ligand-exchange intermediate for TiHF$_{3}$(g) + AlH$_{3}$(g) → TiH$_{2}$F$_{2}$(g) + AlH$_{2}$F(g), singlet, with both the old and the new bonds / ωB97X-D3(BJ) / Al–F distance (bond formed in the reaction) 1.80 Å / Mayer bond order (MBO) of the Al–F bond created during the reaction 0.61
the transition state of the gas-phase protolysis AlF2I + HI → AlFI2 + HF, singlet path / ωB97X-D3(BJ) / breaking aluminum–fluorine bond distance 1.77 Å / MBO(Al–F) for the breaking bond 0.75 / breaking hydrogen–iodine bond distance 1.81 Å / MBO(H–I) for the breaking bond 0.61 / incipient Al–I bond distance 2.66 Å / MBO of the forming Al–I bond 0.67